Calculated properties

fcc Sn, (110)-oriented surface, d_slab = 8.5 Å; PBE; work function φ: 3.99 eV; vs experimental value: Sn (phase not stated): work function = 4.42 eV (polycrystal, not well substantiated, contact potential difference)
orthorhombic Hf3C2N (Immm), (001)-oriented surface, d_slab = 14.5 Å; PBEsol; work function φ: 3.87 eV
tetragonal YVAl6 (I4mm), (100)-oriented surface, d_slab = 10.0 Å; LDA; work function φ: 4.23 eV
Cu3Au-type MnNi3, (111)-oriented surface, d_slab = 6.1 Å; PBEsol; work function φ: 4.96 eV
YCu (Pm-3m), (110) surface, 14.5 Å film; PBE; work function φ: 3.24 eV
monoclinic K2PbSiTe4 (C2/m), (010)-oriented surface, d_slab = 10.5 Å; PBE; work function φ: 3.95 eV
Sb2Se3, I_Se defect (site 1 of 3) in a sheet, 8.33% I-doped; LDA (remark: doubtful); work function φ: 4.57 eV
monoclinic Ti5MoN6 (C2/m), (100)-oriented surface, d_slab = 13.4 Å; BLYP; work function φ: 2.81 eV
rhombohedral TaSiC2 (R3m), (11-20)-oriented surface, d_slab = 9.6 Å; r2SCAN; work function φ: 4.00 eV
alpha-AgF2 (Pbca), 2D sheet, 2-layer-thick film; r²SCAN+rVV10; work function φ: 7.11 eV
orthorhombic TiMoP2 (Imm2), (010)-oriented surface, d_slab = 4.9 Å; PBEsol; work function φ: 4.45 eV
monoclinic TiHf2NbC4 (C2/m), (010)-oriented surface, d_slab = 7.9 Å; PBE; work function φ: 3.37 eV